Relaxed structures from a DFT study of these cases:
- atomic H on the Mo/Si-terminated tetragonal MoSi2(110) surface; 1.9 H atoms/nm²
- subsurface interstitial H under the Mo/Si-terminated tetragonal MoSi2(110) surface; 1.9 H atoms/nm²
- inward diffusion of H at the Mo/Si-terminated tetragonal MoSi2(110) surface; 1.9 H atoms/nm²
- outward diffusion of H at the Mo/Si-terminated tetragonal MoSi2(110) surface; 1.9 H atoms/nm²
- the transition state for diffusion of H into the Mo/Si-terminated tetragonal MoSi2(110) surface; 1.9 H atoms/nm²

They can include metastable forms, forms that only their symmetry keeps from distorting, and reference structures, such as a clean host or a free molecule. Many lattices were held, and may come from another functional. Learned potentials proposed many of the starting structures, and made any amorphous part.

A slab (1 H, 18 Mo and 36 Si atoms), relaxed in rev-vdW-DF2 with the first 18 atoms held:
55
Lattice="7.8727 0 0 -3.9298 6.8142 0 0 0 24.9" pbc="T T F"
Si -0.647 1.121 5.5
Mo 1.969 1.136 5.5
Si 4.585 1.15 5.5
Mo -1.965 3.407 5.5
Si 0.651 3.421 5.5
Si 3.292 3.393 5.5
Si -3.283 5.693 5.5
Si -0.642 5.664 5.5
Mo 1.974 5.678 5.5
Mo 0 0 7.773
Si 2.616 0.014 7.773
Si -1.318 2.286 7.773
Si 1.322 2.257 7.773
Mo 3.938 2.271 7.773
Si -2.612 4.529 7.773
Mo 0.004 4.543 7.773
Si 2.62 4.557 7.773
Si 1.327 6.8 7.773
Si -0.648 1.124 10.049
Mo 1.967 1.134 10.036
Si 4.587 1.148 10.049
Mo -1.962 3.409 10.036
Si 0.652 3.418 10.049
Si 3.291 3.395 10.049
Si -3.281 5.69 10.049
Si -0.644 5.667 10.049
Mo 1.974 5.678 10.035
Mo 0.002 0.001 12.311
Si 2.621 0.011 12.323
Si 1.322 2.263 12.322
Mo 3.939 2.271 12.296
Si 6.555 2.279 12.322
Mo 0.002 4.541 12.312
Si 5.256 4.532 12.322
Si 2.624 4.551 12.32
Si 1.324 6.805 12.319
Si -0.645 1.119 14.614
Mo 1.976 1.14 14.57
Si 4.591 1.141 14.606
Si 0.65 3.423 14.615
Si 3.287 3.401 14.608
Mo 5.901 3.403 14.568
Si -3.284 5.695 14.614
Si -0.642 5.662 14.614
Mo 1.973 5.679 14.551
Mo 7.872 0 16.771
Mo 3.939 2.276 16.805
Mo 0.002 4.542 16.771
Si 2.601 0.036 16.878
Si 1.332 2.234 16.879
Si -1.328 2.309 16.876
Si -2.597 4.51 16.875
Si 2.609 4.575 16.865
Si 1.335 6.786 16.864
H 3.954 2.321 18.567

A slab (1 H, 18 Mo and 36 Si atoms), relaxed in rev-vdW-DF2 with the first 18 atoms held:
55
Lattice="7.8727 0 0 -3.9298 6.8142 0 0 0 24.9" pbc="T T F"
Si -0.647 1.121 5.5
Mo 1.969 1.136 5.5
Si 4.585 1.15 5.5
Mo -1.965 3.407 5.5
Si 0.651 3.421 5.5
Si 3.292 3.393 5.5
Si -3.283 5.693 5.5
Si -0.642 5.664 5.5
Mo 1.974 5.678 5.5
Mo 0 0 7.773
Si 2.616 0.014 7.773
Si -1.318 2.286 7.773
Si 1.322 2.257 7.773
Mo 3.938 2.271 7.773
Si -2.612 4.529 7.773
Mo 0.004 4.543 7.773
Si 2.62 4.557 7.773
Si 1.327 6.8 7.773
Si -0.648 1.124 10.05
Mo 1.972 1.137 10.036
Mo -1.965 3.407 10.036
Si 0.653 3.419 10.05
Si -3.281 5.691 10.05
Si -0.643 5.667 10.05
Mo 1.971 5.677 10.036
Si 4.587 1.147 10.05
Si 3.29 3.396 10.05
Mo 0 0 12.297
Si 2.617 0.008 12.324
Si -1.314 2.28 12.32
Si 1.318 2.261 12.323
Mo 3.936 2.27 12.312
Si -2.615 4.535 12.32
Mo 0.007 4.545 12.312
Si 2.626 4.554 12.324
Si 1.327 6.806 12.324
Si -0.651 1.13 14.61
Mo 1.961 1.131 14.571
Si 4.584 1.152 14.616
Mo -1.965 3.407 14.551
Si 0.651 3.424 14.615
Si 3.293 3.391 14.615
Si -3.278 5.685 14.609
Si -0.64 5.663 14.615
Mo 1.982 5.683 14.57
Mo 3.94 2.273 16.77
Mo 0.004 4.542 16.77
Mo 3.939 6.813 16.812
Si 2.605 0.038 16.879
Si 1.336 2.237 16.878
Si 6.544 2.302 16.863
Si -2.603 4.513 16.865
Si 2.604 4.576 16.877
Si 1.335 6.776 16.877
H 3.893 6.79 18.576

A slab (1 H, 18 Mo and 36 Si atoms), relaxed in rev-vdW-DF2 with the first 18 atoms held:
55
Lattice="7.8727 0 0 -3.9298 6.8142 0 0 0 24.9" pbc="T T F"
Si -0.647 1.121 5.5
Mo 1.969 1.136 5.5
Si 4.585 1.15 5.5
Mo -1.965 3.407 5.5
Si 0.651 3.421 5.5
Si 3.292 3.393 5.5
Si -3.283 5.693 5.5
Si -0.642 5.664 5.5
Mo 1.974 5.678 5.5
Mo 0 0 7.773
Si 2.616 0.014 7.773
Si -1.318 2.286 7.773
Si 1.322 2.257 7.773
Mo 3.938 2.271 7.773
Si -2.612 4.529 7.773
Mo 0.004 4.543 7.773
Si 2.62 4.557 7.773
Si 1.327 6.8 7.773
Si -0.649 1.125 10.049
Mo 1.969 1.137 10.037
Si 4.587 1.148 10.048
Mo -1.964 3.407 10.038
Si 0.654 3.418 10.046
Si -0.643 5.667 10.047
Mo 1.973 5.679 10.038
Si 4.59 5.689 10.048
Si 3.29 3.396 10.051
Mo 0.001 0 12.309
Si 2.612 0.013 12.307
Si -1.312 2.28 12.323
Si 1.32 2.264 12.325
Mo 3.937 2.273 12.309
Mo 0.003 4.544 12.309
Si 5.255 4.534 12.322
Si 2.624 4.55 12.326
Si 1.325 6.81 12.319
Si -0.641 1.115 14.614
Mo 1.972 1.132 14.566
Si 4.594 1.168 14.624
Si 0.655 3.414 14.614
Si 3.292 3.396 14.626
Mo 5.902 3.395 14.559
Si -0.588 5.719 14.55
Mo 1.97 5.68 14.564
Si 4.569 5.698 14.619
H -1.559 4.695 15.827
Mo 3.934 2.276 16.77
Mo -0.01 4.545 16.761
Mo 3.945 6.8 16.777
Si 2.604 0.061 16.904
Si 1.331 2.236 16.901
Si 6.549 2.268 16.884
Si 2.586 4.577 16.888
Si 1.333 6.782 16.897
Si 5.153 4.496 17.166

A slab (1 H, 18 Mo and 36 Si atoms), relaxed in rev-vdW-DF2 with the first 18 atoms held:
55
Lattice="7.8727 0 0 -3.9298 6.8142 0 0 0 24.9" pbc="T T F"
Si -0.647 1.121 5.5
Mo 1.969 1.136 5.5
Si 4.585 1.15 5.5
Mo -1.965 3.407 5.5
Si 0.651 3.421 5.5
Si 3.292 3.393 5.5
Si -3.283 5.693 5.5
Si -0.642 5.664 5.5
Mo 1.974 5.678 5.5
Mo 0 0 7.773
Si 2.616 0.014 7.773
Si -1.318 2.286 7.773
Si 1.322 2.257 7.773
Mo 3.938 2.271 7.773
Si -2.612 4.529 7.773
Mo 0.004 4.543 7.773
Si 2.62 4.557 7.773
Si 1.327 6.8 7.773
Si -0.648 1.123 10.049
Mo 1.968 1.134 10.039
Si 4.587 1.146 10.048
Mo -1.963 3.407 10.039
Si 0.652 3.417 10.048
Si 3.289 3.398 10.043
Si -3.28 5.69 10.048
Si -0.643 5.666 10.049
Mo 1.974 5.678 10.038
Si 2.618 0.003 12.322
Si -1.309 2.279 12.322
Si 1.319 2.262 12.323
Mo 3.936 2.276 12.301
Si -2.614 4.534 12.323
Mo 0.01 4.544 12.312
Si 2.623 4.553 12.313
Si 1.325 6.803 12.324
Mo 3.939 6.81 12.312
Si -0.622 1.114 14.625
Mo 1.978 1.136 14.555
Si 4.55 1.211 14.556
Si 0.651 3.413 14.625
Si 3.286 3.403 14.616
Mo 5.903 3.4 14.555
Si -0.648 5.639 14.625
Si -3.276 5.688 14.625
Mo 1.966 5.692 14.601
H 5.199 0.087 15.745
Mo 3.937 2.274 16.772
Mo 0.002 4.492 16.785
Mo -3.885 6.791 16.785
Si 2.644 0.027 16.869
Si 1.325 2.205 16.888
Si 6.529 2.267 16.869
Si -2.568 4.5 16.887
Si 2.654 4.498 16.879
Si 1.428 6.623 17.434

A slab (1 H, 18 Mo and 36 Si atoms), relaxed in rev-vdW-DF2 with the first 18 atoms held:
55
Lattice="7.8727 0 0 -3.9298 6.8142 0 0 0 24.9" pbc="T T F"
Si -0.647 1.121 5.5
Mo 1.969 1.136 5.5
Si 4.585 1.15 5.5
Mo -1.965 3.407 5.5
Si 0.651 3.421 5.5
Si 3.292 3.393 5.5
Si -3.283 5.693 5.5
Si -0.642 5.664 5.5
Mo 1.974 5.678 5.5
Mo 0 0 7.773
Si 2.616 0.014 7.773
Si -1.318 2.286 7.773
Si 1.322 2.257 7.773
Mo 3.938 2.271 7.773
Si -2.612 4.529 7.773
Mo 0.004 4.543 7.773
Si 2.62 4.557 7.773
Si 1.327 6.8 7.773
Mo 1.97 1.135 10.044
Si 4.585 1.145 10.046
Si 7.225 1.112 10.028
Mo -1.965 3.407 10.044
Si 0.659 3.42 10.043
Si 3.291 3.398 10.047
Si -0.645 5.668 10.05
Mo 1.973 5.677 10.042
Si -3.281 5.691 10.052
Si -1.219 2.298 12.242
Mo -0.005 0.007 12.317
Si 2.617 0.005 12.334
Si 1.342 2.265 12.338
Mo 3.928 2.273 12.305
Si -2.621 4.549 12.324
Mo 0.001 4.54 12.317
Si 2.623 4.556 12.336
Si 1.317 6.784 12.314
H 5.315 2.023 13.502
Mo 1.969 1.132 14.574
Si 0.647 3.417 14.635
Si 3.271 3.393 14.65
Mo 5.899 3.401 14.575
Si -0.663 5.635 14.625
Mo 1.963 5.682 14.581
Si 4.579 5.692 14.636
Si -0.631 1.109 14.652
Si 4.522 1.041 14.773
Mo 3.932 2.274 16.793
Mo -0.01 4.531 16.774
Mo 3.945 6.805 16.785
Si 2.599 0.026 16.917
Si 1.323 2.23 16.909
Si 6.538 2.298 16.908
Si 5.27 4.505 16.908
Si 2.602 4.568 16.901
Si 1.352 6.749 16.984

A slab (1 H, 18 Mo and 36 Si atoms), relaxed in rev-vdW-DF2 with the first 18 atoms held:
55
Lattice="7.8727 0 0 -3.9298 6.8142 0 0 0 24.9" pbc="T T F"
Si -0.647 1.121 5.5
Mo 1.969 1.136 5.5
Si 4.585 1.15 5.5
Mo -1.965 3.407 5.5
Si 0.651 3.421 5.5
Si 3.292 3.393 5.5
Si -3.283 5.693 5.5
Si -0.642 5.664 5.5
Mo 1.974 5.678 5.5
Mo 0 0 7.773
Si 2.616 0.014 7.773
Si -1.318 2.286 7.773
Si 1.322 2.257 7.773
Mo 3.938 2.271 7.773
Si -2.612 4.529 7.773
Mo 0.004 4.543 7.773
Si 2.62 4.557 7.773
Si 1.327 6.8 7.773
Si -0.647 1.123 10.047
Mo 1.966 1.134 10.038
Si 4.589 1.141 10.041
Mo -1.962 3.409 10.039
Si 0.655 3.419 10.05
Si 3.287 3.401 10.041
Si -3.282 5.692 10.047
Si -0.642 5.668 10.05
Mo 1.975 5.68 10.041
Mo 0 0 12.322
Si 2.62 0.007 12.328
Si -1.293 2.282 12.307
Si 1.318 2.264 12.328
Mo 3.926 2.264 12.267
Mo 0.007 4.544 12.318
Si -2.603 4.552 12.307
Si 2.626 4.551 12.333
Si 1.324 6.808 12.333
H 4.535 2.603 13.88
Si -0.645 1.118 14.632
Mo 1.978 1.141 14.57
Mo -1.949 3.416 14.589
Si 0.629 3.417 14.629
Si -0.657 5.646 14.628
Si -3.285 5.696 14.632
Mo 1.975 5.679 14.586
Si 4.566 1.034 14.754
Si 3.185 3.433 14.75
Mo 0.007 0.004 16.777
Mo 3.943 2.274 16.797
Mo -0.001 4.54 16.783
Si 2.603 0.033 16.909
Si 1.333 2.236 16.909
Si -1.321 2.305 16.923
Si -2.596 4.516 16.923
Si 2.605 4.598 16.973
Si 1.355 6.765 16.977

A slab (1 H, 18 Mo and 36 Si atoms), relaxed in rev-vdW-DF2 with the first 18 atoms held:
55
Lattice="7.8727 0 0 -3.9298 6.8142 0 0 0 24.9" pbc="T T F"
Si -0.647 1.121 5.5
Mo 1.969 1.136 5.5
Si 4.585 1.15 5.5
Mo -1.965 3.407 5.5
Si 0.651 3.421 5.5
Si 3.292 3.393 5.5
Si -3.283 5.693 5.5
Si -0.642 5.664 5.5
Mo 1.974 5.678 5.5
Mo 0 0 7.773
Si 2.616 0.014 7.773
Si -1.318 2.286 7.773
Si 1.322 2.257 7.773
Mo 3.938 2.271 7.773
Si -2.612 4.529 7.773
Mo 0.004 4.543 7.773
Si 2.62 4.557 7.773
Si 1.327 6.8 7.773
Si -0.647 1.122 10.045
Mo 1.969 1.133 10.048
Si 4.583 1.143 10.047
Mo -1.97 3.417 10.029
Si 0.658 3.42 10.047
Si -3.28 5.687 10.03
Mo 1.976 5.677 10.048
Si 3.288 3.394 10.053
Si -0.642 5.668 10.053
Si -1.378 2.389 12.239
Si 2.623 0.004 12.341
Si 1.349 2.263 12.333
Mo 3.949 2.265 12.322
Mo 0.004 4.531 12.322
Si 2.626 4.545 12.342
Mo -3.924 6.803 12.317
Si 1.309 6.78 12.333
Si -2.626 4.554 12.358
H -0.717 1.245 13.243
Mo 1.968 1.117 14.587
Si 4.596 1.143 14.642
Mo -1.964 3.406 14.598
Si 0.652 3.409 14.642
Si 3.296 3.378 14.648
Si -0.631 5.654 14.648
Mo 1.99 5.67 14.587
Si -3.283 5.692 14.669
Si -0.661 1.146 14.898
Mo 3.939 2.254 16.79
Mo 0.019 4.534 16.79
Si 2.632 0.018 16.92
Si 1.348 2.223 16.928
Si -2.594 4.498 16.907
Si 2.609 4.545 16.92
Mo -3.907 6.775 16.86
Si 1.344 6.761 16.928
Si -1.348 2.338 17.048

A slab (1 H, 18 Mo and 36 Si atoms), relaxed in rev-vdW-DF2 with the first 18 atoms held:
55
Lattice="7.8727 0 0 -3.9298 6.8142 0 0 0 24.9" pbc="T T F"
Si -0.647 1.121 5.5
Mo 1.969 1.136 5.5
Si 4.585 1.15 5.5
Mo -1.965 3.407 5.5
Si 0.651 3.421 5.5
Si 3.292 3.393 5.5
Si -3.283 5.693 5.5
Si -0.642 5.664 5.5
Mo 1.974 5.678 5.5
Mo 0 0 7.773
Si 2.616 0.014 7.773
Si -1.318 2.286 7.773
Si 1.322 2.257 7.773
Mo 3.938 2.271 7.773
Si -2.612 4.529 7.773
Mo 0.004 4.543 7.773
Si 2.62 4.557 7.773
Si 1.327 6.8 7.773
Mo 1.97 1.135 10.037
Si 7.223 1.124 10.048
Mo -1.965 3.408 10.038
Si 0.653 3.419 10.048
Si 3.291 3.396 10.048
Si -3.281 5.689 10.049
Si -0.644 5.668 10.046
Mo 1.974 5.678 10.038
Si 4.588 1.147 10.051
Mo 0 0.001 12.309
Si 2.621 0.009 12.325
Si 1.319 2.255 12.309
Mo 3.939 2.269 12.309
Si 6.557 2.278 12.322
Si -2.614 4.537 12.323
Mo 0.005 4.542 12.309
Si 2.628 4.551 12.32
Si 1.323 6.806 12.327
Mo 1.968 1.14 14.567
Si 4.588 1.15 14.626
Si 7.219 1.102 14.621
Si 0.722 3.44 14.553
Si 3.31 3.392 14.625
Mo 5.894 3.41 14.558
Si -3.286 5.702 14.613
Si -0.647 5.671 14.615
Mo 1.973 5.675 14.565
H -0.662 3.105 15.841
Mo 7.862 0.008 16.779
Mo 3.941 2.264 16.772
Mo -0.002 4.527 16.761
Si 2.603 0.031 16.901
Si 1.358 2.223 16.903
Si 5.242 4.532 16.881
Si 2.607 4.571 16.9
Si 1.328 6.761 16.887
Si 6.476 2.205 17.187

A slab (1 H, 18 Mo and 36 Si atoms), relaxed in rev-vdW-DF2 with the first 18 atoms held:
55
Lattice="7.8727 0 0 -3.9298 6.8142 0 0 0 24.9" pbc="T T F"
Si -0.647 1.121 5.5
Mo 1.969 1.136 5.5
Si 4.585 1.15 5.5
Mo -1.965 3.407 5.5
Si 0.651 3.421 5.5
Si 3.292 3.393 5.5
Si -3.283 5.693 5.5
Si -0.642 5.664 5.5
Mo 1.974 5.678 5.5
Mo 0 0 7.773
Si 2.616 0.014 7.773
Si -1.318 2.286 7.773
Si 1.322 2.257 7.773
Mo 3.938 2.271 7.773
Si -2.612 4.529 7.773
Mo 0.004 4.543 7.773
Si 2.62 4.557 7.773
Si 1.327 6.8 7.773
Mo 1.971 1.136 10.039
Si 4.591 1.143 10.043
Mo -1.963 3.407 10.039
Si 3.291 3.397 10.044
Mo 1.975 5.68 10.035
Si -0.647 1.125 10.052
Si 0.653 3.418 10.051
Si -3.279 5.692 10.05
Si -0.643 5.668 10.053
Mo 0.003 0.002 12.313
Si 2.622 0.009 12.327
Si -1.31 2.282 12.326
Si 1.315 2.264 12.327
Mo 3.943 2.271 12.294
Si -2.607 4.543 12.326
Mo 0.008 4.544 12.313
Si 2.618 4.568 12.301
Si 1.328 6.805 12.339
Si 3.304 3.384 14.489
Si -0.636 1.128 14.625
Mo 1.979 1.141 14.564
Si 4.588 1.155 14.593
Mo -1.965 3.407 14.565
Si 0.671 3.438 14.643
Si -0.645 5.664 14.625
Mo 1.971 5.693 14.576
Si 4.574 5.689 14.642
H 3.115 3.717 16.166
Mo 3.934 2.29 16.749
Mo 0.003 0.016 16.785
Si 5.222 0.056 16.845
Mo -0.002 4.555 16.786
Si 2.59 0.048 16.899
Si 1.322 2.23 16.902
Si -1.324 2.33 16.899
Si -2.578 4.521 16.903
Si 2.47 4.83 17.305

A slab (1 H, 18 Mo and 36 Si atoms), relaxed in rev-vdW-DF2 with the first 18 atoms held:
55
Lattice="7.8727 0 0 -3.9298 6.8142 0 0 0 24.9" pbc="T T F"
Si -0.647 1.121 5.5
Mo 1.969 1.136 5.5
Si 4.585 1.15 5.5
Mo -1.965 3.407 5.5
Si 0.651 3.421 5.5
Si 3.292 3.393 5.5
Si -3.283 5.693 5.5
Si -0.642 5.664 5.5
Mo 1.974 5.678 5.5
Mo 0 0 7.773
Si 2.616 0.014 7.773
Si -1.318 2.286 7.773
Si 1.322 2.257 7.773
Mo 3.938 2.271 7.773
Si -2.612 4.529 7.773
Mo 0.004 4.543 7.773
Si 2.62 4.557 7.773
Si 1.327 6.8 7.773
Si -0.648 1.124 10.05
Mo 1.966 1.134 10.036
Si 4.586 1.147 10.05
Mo -1.962 3.408 10.036
Si 0.652 3.418 10.049
Si 3.29 3.395 10.049
Si -3.281 5.69 10.05
Si -0.645 5.666 10.049
Mo 1.973 5.678 10.036
Mo 0.002 0.001 12.313
Si 2.621 0.01 12.323
Si 1.321 2.264 12.322
Mo 3.938 2.271 12.297
Si 6.555 2.279 12.323
Mo 0.001 4.541 12.311
Si 5.256 4.531 12.323
Si 2.623 4.551 12.321
Si 1.323 6.805 12.321
Si -0.646 1.119 14.615
Mo 1.975 1.14 14.567
Si 4.589 1.142 14.608
Si 0.649 3.423 14.614
Si 3.286 3.4 14.611
Mo 5.9 3.402 14.57
Si -0.642 5.662 14.615
Mo 1.973 5.678 14.552
Si 4.588 5.694 14.615
Mo 3.942 2.278 16.81
Mo 0 4.541 16.77
Mo 3.943 6.813 16.772
Si 2.605 0.036 16.876
Si 1.336 2.237 16.877
Si -1.323 2.31 16.877
Si -2.594 4.512 16.875
Si 2.61 4.576 16.866
Si 1.335 6.787 16.865
H 4.096 2.428 18.559

A slab (1 H, 18 Mo and 36 Si atoms), relaxed in rev-vdW-DF2 with the first 18 atoms held:
55
Lattice="7.8727 0 0 -3.9298 6.8142 0 0 0 24.9" pbc="T T F"
Si -0.647 1.121 5.5
Mo 1.969 1.136 5.5
Si 4.585 1.15 5.5
Mo -1.965 3.407 5.5
Si 0.651 3.421 5.5
Si 3.292 3.393 5.5
Si -3.283 5.693 5.5
Si -0.642 5.664 5.5
Mo 1.974 5.678 5.5
Mo 0 0 7.773
Si 2.616 0.014 7.773
Si -1.318 2.286 7.773
Si 1.322 2.257 7.773
Mo 3.938 2.271 7.773
Si -2.612 4.529 7.773
Mo 0.004 4.543 7.773
Si 2.62 4.557 7.773
Si 1.327 6.8 7.773
Si -0.648 1.124 10.048
Mo 1.969 1.136 10.038
Si 4.586 1.146 10.049
Mo -1.965 3.407 10.037
Si 0.653 3.419 10.048
Si 3.29 3.396 10.049
Si -3.28 5.689 10.046
Mo 1.974 5.678 10.038
Si -0.645 5.668 10.051
Mo -0.001 0.001 12.308
Si 2.619 0.007 12.327
Si 1.32 2.266 12.32
Mo 3.939 2.271 12.309
Si 6.551 2.284 12.309
Si -2.615 4.535 12.324
Mo 0.002 4.543 12.308
Si 2.625 4.55 12.323
Si 1.321 6.805 12.322
Mo 1.965 1.137 14.564
Si -0.599 1.17 14.555
Si 4.564 1.154 14.623
Mo -1.963 3.403 14.567
Si 0.657 3.437 14.624
Si 3.297 3.386 14.611
Si -0.641 5.666 14.626
Mo 1.969 5.665 14.555
Si 4.592 5.685 14.615
H 6.28 0.135 15.851
Mo 7.854 0.002 16.762
Mo 3.939 2.258 16.78
Mo -0.003 4.547 16.772
Si 2.583 0.034 16.885
Si 1.328 2.238 16.899
Si -1.333 2.332 16.899
Si 2.613 4.538 16.879
Si 5.268 4.511 16.9
Si 1.212 6.776 17.206
